Simulation summary

- alpha-alumina (R-3c), $\mathrm{Be_{Al}}$, charge 0, spin 1/2, about C1 symmetry, nucleus: Al with 6 O at 1.86 to 2.00 Å, 2.0 Å from the atom with the most spin: r2SCAN on HSE06 geometries e²qQ/h of ²⁷Al 3.47 MHz, Voronoi spin population of the atom -0.006 electrons
- Si(110) with adsorbed H covering the rest of the surface, band of the umbrella of CH3 bonded to Ga (2 modes per cell) at the reacting site after the step Ga(CH3)3(g) → Ga(CH3)2* + CH3* (at two bonded surface atoms (bare Si and bare Si)), 1.3 nm² cell: rev-vdW-DF2 (remark: the product may have lower forms) intensity-weighted mean harmonic frequency 1171 cm-1
- a single Hf adatom at a B step (with a triangular microfacet) of Cu(111): transition-state theory on PBEsol with r2SCAN+rVV10's prefactor (remark: the same calculation in r2SCAN+rVV10 missed its lab check on barriers; the adatom is metastable, as it's lower once it enters or rearranges the surface; the prefactor is assumed, and may be tenfold off; only a scale, as the barrier is under 3 kT) exchange rate per path for step descent at 25 °C 2e+11 s⁻¹, exchange rate per path for step descent at 100 °C 3.1e+11 s⁻¹, exchange rate per path for step descent at 250 °C 5e+11 s⁻¹, exchange rate per path for step descent at 400 °C 6.4e+11 s⁻¹
- gaseous BMe(CH2SiMe3), name: methyl(trimethylsilylmethyl)boron: ωB97M-V//ωB97X-D3(BJ) (remark: not checked against measurements) IP_ad 5.30 eV
- the first transition state in the aqueous cleavage of the Si-O bond of Si(OH)3-OB(OH)3⁻ (a cluster model of borosilicate glass) by HF2⁻ with NH4⁺, 3 further explicit waters, etchant at 1 mol/L, its parts already together, associative path; at this point: Si-F forms: B3LYP-D4/C-PCM Si-O bond distance (bond to the leaving group) 1.617 Å, imaginary frequency (absolute value) 203 cm-1, incipient Si–F bond length 2.256 Å, bond angle between the attacking and departing groups 84 °
- O vacancy near the interface between amorphous Al$_{2}$O$_{3}$ and monolayer WSe$_{2}$, Al$_{2}$O$_{3}$ on top, 2.5 Å into the amorphous Al2O3 from interface 2, at a site bonded to 3 Al: HISS (remark: one site in one model; not converged with the cell's size; a lower structure may be missing; the same calculation in HSE06 missed its lab check) effective correlation energy U_eff at charge state +1 -1.01 eV
- TS1 (aqueous Nb–O cleavage by HF₂⁻, NbO(OH)₂-ONbO(OH)₂ cluster model of Nb₂O₅), 3 further explicit waters, etchant at 1 mol/L, a path on which the metal first binds the new group; at this point: Nb-F forms and H transfer: ωB97M-V/SMD//B3LYP-D4 Wiberg bond index of the Nb–O bond to the leaving group 0.84
- iridium (Fm-3m), [1-10] step on the (110) surface, unreconstructed, one layer high, from the vicinal (7 7 -1) surface with terraces 13.4 Å wide: DFT-PBEsol reduction in step energy per period due to relaxation 52 meV, excess broken bonds over the flat terrace per repeat unit of the step edge (bond length ≤ 3.25 Å) 0.00, periodicity L along the step direction 2.71 Å, step height 1.36 Å
- 4H-silicon carbide, $\mathrm{F_{i}}$–$\mathrm{B_{Si}}$, 4H polytype, charge -1, spin 1/2, on the quasi-cubic site of Si, about C1 symmetry: DD-PBE0 on HSE06 geometries (remark: this charge is never the stable one) net unpaired spin on all boron atoms combined 0.01 electrons, net unpaired spin on all carbon atoms combined 0.74 electrons, net unpaired spin on all fluorine atoms combined 0.08 electrons, net unpaired spin on all silicon atoms combined 0.17 electrons
- monoclinic gallium oxide, $\mathrm{In_{Ga}}$–$\mathrm{F_{O}}$, charge +1, on the Ga site with 6 O at 1.94 to 2.07 Å and the O site with 3 Ga at 1.84 to 1.94 Å: DFT-r2SCAN (remark: such values missed their lab check) initial-state O 1s BE shift vs. pristine bulk (one atom, 4.4 Å from defect center) 0.46 eV
- Ag atom inserted into amorphous Al$_{2}$O$_{3}$, charge +1, Fermi level at mid-gap, mean over cells' lowest sites: DD-PBE0 on r2SCAN geometries (remark: not checked against measurements; a learned potential made the glass; the glass settled further in some cells) E$_{sol}$ (ref. free Ag atom) -1.22 eV
- zinc selenide, $\mathrm{C_{Zn}}$, neutral: DFT-HSE06 (remark: from a small supercell, whose images affect the defect strongly) onsite force constant Φ$_{ii}$ of the carbon atom along any direction 6.4 eV/Å²
- clean TiC(100) surface, ordered monolayer of the phosphonic acid C4H11O3P (R-PO(OH)2 → RPO3H* + ½ H2, R = butyl), 3.06 molecules per nm², 2 per cell: r2SCAN+rVV10 on rev-vdW-DF2 geometries (remark: not checked against measurements) reaction energy per molecule relative to the uncoated surface and gas-phase molecules (negative = favorable) -2.17 eV, surface work function prior to functionalisation 4.55 eV
- gallium arsenide, $\mathrm{Zn_{Ga}}$–$\mathrm{B_{Ga}}$, charge -1, atom: B with 4 As at 2.15 to 2.18 Å, part of the defect: DFT-r2SCAN QTAIM atomic charge of B in the ground state 0.24 e
- germanium, vanadium at a substitutional site, charge -1, 2 unpaired electrons: HSE06 (partly with r2SCAN force constants) + T-matrix (remark: not checked against measurements; leaves out scattering by the defect's spin or reorientation; from a small supercell, whose images affect the defect strongly) f$_{res}$,min from the phonon scattering phase shifts, sharp or broad resonance 2.3 THz
- unpassivated (110) face of rutile-structured TiO$_{2}$, ordered monolayer of the phosphonic acid C4H11O3P (R-PO(OH)2 → RPO3H* + H*, R = butyl, H* on a surface anion), 2.61 molecules per nm², 1 per cell: r2SCAN+rVV10 on rev-vdW-DF2 geometries (remark: not checked against measurements; sensitive to the slab's thickness) reaction energy per molecule relative to the uncoated surface and gas-phase molecules (negative = favorable) -3.17 eV
- N,H-codoped monoclinic HfO$_{2}$ (P21/c) with N on 1.56% and H on 1.56% of anion sites, stress-free, Hf32O62NH cell: r2SCAN+rVV10 effective coordination number of Hf 6.7, mean Hf bond length 2.126 Å, effective coordination number of O 3.4, mean O bond length 2.127 Å, effective coordination number of H 2.9, mean H bond length 2.130 Å
- oxygen vacancy (V_O) in the vicinity of the Al$_{2}$SiO$_{5}$/GaN(0001) interface, 3.0 Å into the amorphous Al2SiO5 from interface 1, the Ga face, (0001), of GaN against Al2SiO5, at a site bonded to 1 Al + 1 Si: TASK (remark: one site in one model; a metastable level in HSE06; includes a wider rearrangement of the stack; not converged with the cell's size; a lower structure may be missing; the same calculation in HSE06 missed its lab check) +2/+1 CTL relative to the GaN VBM 2.50 eV
- non-crystalline In-Zn oxide of metal composition In:Zn = 5:1, O atom (bonded to 3 In at 2.08 to 2.14 Å), defect-free, quenched sample 4: LAK on r2SCAN geometries (remark: such values missed their lab check; a learned potential made the glass) ¹⁷O quadrupolar coupling constant C_Q 4.47 MHz
- •Ga≡N3 defect near the interface of SiO$_{2}$ on polar-face GaN, 0.7 Å into the GaN from interface 1, the Ga face, (0001), of GaN against SiO2, total charge 0, reaction: among the atoms of Ga-F + H2O, a step that breaks Ga-F, Ga-O and Ga-O and forms Ga-O, Ga-O and Ga-F: HSE06 + transition-state theory with a kT/h prefactor (remark: one path at one site in one model; a more direct path may be much lower; not checked against measurements) log10 of the forward rate per second at 125 °C 10.0, log10 of the forward rate per second at 400 °C 11.4, log₁₀(k$_{r}$ / s⁻¹) at 125 °C -8.6, log₁₀(k$_{r}$ / s⁻¹) at 400 °C 0.4
- Pca2_1 Hf$_{0.5}$Zr$_{0.5}$O$_{2}$(001) ferroelectric capacitor with Si-terminated CoSi$_{2}$(001) electrodes under short-circuit boundary conditions, 8 cation planes thick, ordered alloy, fluorite-type CoSi2 strained to fit the film, abrupt single-domain model, polarization counted from cubic fluorite, with 1/2 F added for each outermost cation at its top interface, polarized toward the top interface: PBEsol with a finer k-mesh on r2SCAN+rVV10 geometries (remark: the same calculation in HSE06 missed its lab check; the electrode is strained by up to 5.1%) electron barrier height for polarization directed away from the interface 1.26 eV, electron barrier height for polarization directed toward the interface 1.28 eV, p-type SBH (polarization away from the interface) 2.76 eV, p-type Schottky barrier with polarisation pointing towards the interface 2.74 eV
- second intermediate in the aqueous cleavage of the Si-N bond of Si(OSiH3)(NH2)2-NHSiH3 (a cluster model of silicon oxynitride) by water (helped by NH3), 3 further explicit waters, etchant at 1 mol/L, associative path; at this point: adduct: B3LYP-D4/C-PCM Si-N bond distance (bond to the leaving group) 1.751 Å
- sulfur vacancy with an added nitrogen atom near the interface of amorphous Al$_{2}$O$_{3}$ deposited on monolayer MoS$_{2}$, 1.5 Å into the monolayer MoS2 from interface 1: r2SCAN+rVV10 (remark: one site in one model; shallow levels aren't counted) most stable charge state for E$_{F}$ at the valence band maximum of monolayer MoS$_{2}$ 1 e, energetically favored charge state for a Fermi energy at the bottom of the conduction band of single-layer MoS$_{2}$ -1 e
- gas-phase dissociation S(OEt)2⁺ → S(OEt) + OEt⁺ (rearranged): ωB97M-V//ωB97X-D3(BJ) (remark: not checked against measurements) D(0 K) 1.08 eV
- elementary step SiH$_{3}$OC(CH$_{3}$)(CHC(CH$_{3}$)(O))(ads) → acac(ads) + SiH$_{3}$(ads) on the Pt(111) surface, acac: acetylacetonate: harmonic transition-state theory on RPBE//rev-vdW-DF2 (remark: a lower, chelated state may have been missed; the path may rise further; it probably has a faster way to split; only an estimate, as no saddle converged; further bonds break past the saddle; the reactant is unbound in this method, so this means little) log10 k$_{f}$(200 °C) in s⁻¹ 12.8, log10 k$_{f}$(300 °C) in s⁻¹ 12.8, log10 k$_{f}$(400 °C) in s⁻¹ 12.8
- clean Ge(001)-2×1, reaction SbH3(g) → SbH2* + H* (dissociative adsorption; SbH2 goes to the Ge atom and H to the Sn atom) at the two atoms of one dimer (bare Ge and bare Sn), 2.56 nm² cell: RPBE//r2SCAN+rVV10 (remark: r2SCAN+rVV10 missed its lab check on barriers; a barrierless path may exist; a lower path may exist) activation barrier from the adsorbed state 0.74 eV, transition state energy with respect to the isolated reactants 0.54 eV, backward reaction barrier 1.34 eV
- silver (Fm-3m), Cu_Ag at the 1/2⟨110⟩ edge dislocation, Burgers vector 1/2⟨110⟩, line along ⟨112⟩, glide plane (111), one defect per 9.9 Å of line: DFT-PBEsol (remark: the same calculation in r2SCAN missed its lab check) defect–dislocation binding energy, positive for attraction 0.16 eV
- bare InP(110), band of the antisymmetric deformation of CH3 bonded to N (3 modes per cell) at the reacting site after the step SiMe3(NMe2) → SiMe3* + NMe2*, 1.5 nm² cell: r2SCAN+rVV10 (remark: the product may have lower forms) intensity-weighted mean harmonic frequency 1487 cm-1, harmonic frequency ω of the deuterated analog (D for H) 1072 cm-1
- bare ZrN(100), etch step *Zr + *NH2 + HF(g) → *Zr-F + NH3(g) (HF turning NH2 into NH3; once the site has reacted with 2 HF), 1.36 nm² cell: rev-vdW-DF2//r2SCAN+rVV10 (remark: not checked against measurements) intrinsic activation energy (relative to the adsorbed reactant) 0.33 eV, TS energy relative to separated reactants -0.47 eV, reverse activation barrier relative to the adsorbed products 1.55 eV
- β-Si3N4(0001) with 6.0 NH2 and 6.0 NH per nm², band of the Si-N stretch of NH2 bonded to Si (mixed with the motion of the slab's own bonds; 2 modes per cell) at the reacting site after the step N-H* + RuCp2 → N-Ru(C5H5)* + CpH, 1.5 nm² cell: DFT-PBEsol (remark: such values missed their lab check in r2SCAN+rVV10; the product may have lower forms) intensity-weighted mean harmonic frequency 854 cm-1
- MoO2Br adsorbed on Si-terminated Mo3Si(110) precovered with 17.7 Si per nm², 1.35 nm² cell: rev-vdW-DF2 (remark: the surface itself rearranges; the search may have missed a lower arrangement of the layer) nearest-neighbour Mo_ads–Si_surf distance 2.43 Å, nearest-neighbour O_ads–Si_surf distance 1.64 Å, d_Mo–Br of the adsorbed species 2.51 Å, d$_{max}$(Mo-O) within the adsorbate 2.36 Å
- the gas-phase ligand exchange RuCl2(CO)3 + Zn(C2H5)2 → Ru(C2H5)Cl(CO)3 + Zn(C2H5)Cl: ωB97X-D3(BJ) ΔS$_{rxn}$ at 298 K and 1 bar -23.8 J/(mol K), ΣZPE(products) − ΣZPE(reactants) 2.9 kJ/mol